Calculated properties

| compound | symmetry | case | method | offset ΔQ of the potential energy curve minima for charge states 0 and -1 [amu^½ Å] | largest shift in atomic position between the relaxed 0 and -1 charge states [Å] |
|---|---|---|---|---|---|
| 4H-silicon carbide | P6_3mc, no. 186 | chlorine–vacancy complex (Cl_C–V_C), C(h)–C(h) pair, M = 1 μB (q = 0), M = 0 μB (q = -1) | HISS | 1.05 | 0.13 |